Compound  Space group  Functional  Volume [Å³/atom]
CuGeP2  I-42d  r²SCAN  18.6
Zr5Fe2Pd  I4/mcm  r²SCAN  18.9
Zr2RuRh  P4/mmm  r²SCAN  17.5
HPTeO5  P-1  r²SCAN  12.8
Ag10In3  P63/m  r²SCAN  18.2
Ge2TeI2  R-3m  r2SCAN+rVV10  31.7
NdTb3S6  P21/m  r²SCAN  24.0
Ba2La2Sb2O  I4/mmm  r2SCAN+rVV10  32.3